Computed values

Within r2SCAN+U+rVV10, CdI2-type VI2 (space group P-3m1) is found to have a volume per atom of 32.6 Å3/atom.

LiRh8 (space group I4/mmm) was studied in r²SCAN, where its volume per atom equals 13.7 Å3/atom.